According to DFT (PBE), Li5Cu2C12 (P-6m2) has a volume of 10.9 Å³/atom.

According to DFT (r2SCAN), rubidium hexafluorostannate (P-3m1) has a volume of 16.8 Å³/atom.

At the DFT (r2SCAN) level, AcAl2Si2 (I4/mmm) shows a volume of 20.7 Å³/atom.

At the DFT (r2SCAN) level, Y2MgPd2 (P4/mbm) shows a volume of 22.2 Å³/atom.